First-principles data

We ran LDA on tetragonal Ge3 Sn2 [I4<sub>1</sub>] and found that its density of states within about 0.4 eV of the Fermi energy is 0.060 states/eV per atom.

When monoclinic Ag1 O4 Ru1 [C2/c] is calculated with BLYP, the density of states within about 0.4 eV of the Fermi energy is 0.525 states/eV per atom.